First-principles data

crystal, system, functional, remark, minimum O(molecule)–Hf(surface) distance [angstrom], minimum H(molecule)–O(surface) distance [angstrom], adsorbate net charge from Bader analysis [e]
amorphous HfO2 with 6.7 OH per nm², "H2O adsorbed on a full inhibitor layer of HCOOH (bound by HCOOH + OH* → CHO2* + H2O; 6.7 per nm²), 1.19 nm² cell", r2SCAN+rVV10, one patch of a glass that a learned potential made, 2.39, 2.05, 0.04